| Crystal | Space group | System | Method | Remark | Result |
|---|---|---|---|---|---|
| BaAl2S4 (barium thioaluminate) | P4/nbm, No. 125 | (100) face, film thickness 11.5 Å | rev-vdW-DF2 | - | VBM depth below vacuum 6.30 eV |
| ordered Cd0.75Zn0.25Se0.5Te0.5 | Amm2, No. 38 | neutral Te-on-Zn antisite defect (TeZn), 32-atom simulation cell, with respect to the elemental phases | hybrid DFT (HSE06) | doubtful: it includes the strain energy of another functional's geometry | ΔEf 3.01 eV |
| AuAg2In (100) | I-4m2, No. 119 | film thickness 8.3 Å | rVV10 | doubtful | work function 4.52 eV |
| PdTe | R3m | - | DFT (r2SCAN) | - | cell parameter a 11.20 Å; lattice parameter c 3.770 Å |
| Ir3Pt | I4/mmm, No. 139 | neutral Ir-site vacancy (VIr) (site 2 of 2), calculated in a cell of 32 atoms | optB86b-vdW | - | density of states N(E) averaged over approximately EF ± 0.4 eV 1.152 states/eV per atom |
| Zn5In2TeSe7 | Cm | - | DFT-PBEsol | - | formation energy per atom -0.57 eV atom⁻¹ |
| ZrGeSSe3 | P1 | - | r²SCAN+D3(BJ) | - | density of states N(E) averaged over approximately EF ± 0.4 eV 0.150 states/eV per atom |
| Pt2NiZn (100) | I4/mmm, No. 139 | film thickness 3.9 Å | DFT-PBEsol | - | work function 5.13 eV |
| NiAgAl3 | P3m1, No. 156 | neutral Ag-on-Ni antisite defect (AgNi), calculated in a cell of 45 atoms | hybrid DFT (HSE06) | - | density of states N(E) averaged over approximately EF ± 0.4 eV 0.184 states/eV per atom |
| ScCuOS (11-20) | R-3m, No. 166 | film thickness 7.2 Å | DFT-PBEsol | - | computed Eg 1.04 eV |
| Ru2Ni3CuAl6 | P4mm, No. 99 | neutral Cu-on-Ru antisite defect (CuRu) (site 2 of 2), calculated in a cell of 48 atoms | WC | - | density of states N(E) averaged over approximately EF ± 0.4 eV 0.374 states/eV per atom |
| Rb2AgCl7 | C2/m, No. 12 | neutral Rb-site vacancy (VRb), 40-atom simulation cell, with respect to the elemental phases | hybrid DFT (HSE06) | doubtful: it includes the strain energy of another functional's geometry | ΔEf 5.94 eV |